Computed values

CaHg$_{2}$TeO$_{6}$ (R$\bar{3}$, no. 148) / DFT-r2SCAN / average Ca Bader charge: 1.63 e / average Hg Bader charge: 1.07 e / average Te Bader charge: 3.43 e / average O Bader charge: -1.20 e